At the ωB97M-V//r2SCAN+rVV10 level, the reaction ZrI2* + F* + HI(g) → ZrI3* + HF(g) at a top Zr atom (originally bonded to 6 F) on amorphous ZrF4 (1.39 nm² cell) (remark: not checked against measurements; one site of one small amorphous model) shows a ΔE$_{rxn}$ for the ligand-uptake step of 0.81 eV. At the RPBE//r2SCAN+rVV10 level, the reaction Ga* + TMEDA(g) → Ga(TMEDA)* (TMEDA = tetramethylethylenediamine) at the added Ga atom (originally bonded to 6 F) on GaF$_{3}$(01-12) with a single GaF$_{3}$ unit added (2.01 nm² surface cell) (remark: not checked against measurements) shows a ΔE$_{rxn}$ for the ligand-uptake step of -1.97 eV. At the r2SCAN+rVV10 level, the reaction AlCl2* + F* + SiCl4(g) → AlCl3* + SiFCl3(g) at a top Al atom (originally bonded to 6 F) on α-AlF3(01-12) at its sixfold site (1.92 nm² cell) (remark: not checked against measurements; a state may be metastable) shows a ΔE$_{rxn}$ for the ligand-uptake step of 0.79 eV. At the HSE06-D3(BJ)//r2SCAN+rVV10 level, the reaction Zr(OCH3)3* + F* + Si(CH3)3(OCH3)(g) → Zr(OCH3)4* + SiF(CH3)3(g) at the added Zr atom (originally bonded to 6 F) on β-ZrF4(100) with one added ZrF4 unit (1.54 nm² cell) (remark: not checked against measurements) shows a ΔE$_{rxn}$ for the ligand-uptake step of -0.27 eV. At the HSE06-D3(BJ)//r2SCAN+rVV10 level, the reaction Co(hfac)* + F* + Hhfac(g) → Co(hfac)2* + HF(g) at a top Co atom (originally bonded to 5 F) on CoF$_{2}$ (110) (1.25 nm² surface cell) (remark: not checked against measurements) shows a ΔE$_{rxn}$ for the ligand-uptake step of 0.49 eV. According to RPBE//r2SCAN+rVV10, the reaction Ti(SCH3)* + CH3SH(g) → Ti(SCH3)2* + H* (on O) at a top Ti atom (originally bonded to 5 O) on clean TiO$_{2}$(110) (rutile) (1.15 nm² surface cell) (remark: not checked against measurements; a state may be metastable; sensitive to the slab's thickness) has a ΔE$_{rxn}$ for the ligand-uptake step of 0.74 eV. At the r2SCAN+rVV10 level, the reaction Si* + Htfac(g) → Si(tfac)* + H* (on O) (tfac = trifluoroacetylacetonate) at a top Si atom (originally bonded to 4 O) on amorphous SiO$_{2}$ with 1.4 free OH per nm² (1.45 nm² surface cell) (remark: not checked against measurements; one patch of a glass that a learned potential made; the site is in a strained three-membered ring; the surface is metastable, as it has a lower form) shows a ΔE$_{rxn}$ for the ligand-uptake step of -1.68 eV. According to r2SCAN+rVV10, the reaction ScI* + F* + HI(g) → ScI2* + HF(g) at a top Sc atom (originally bonded to 5 F) on fivefold site on the (100) surface of ScF$_{3}$ (1.62 nm² surface cell) (remark: not checked against measurements; a state may be metastable; includes a rearrangement of the surface) has a ΔE$_{rxn}$ for the ligand-uptake step of 0.12 eV.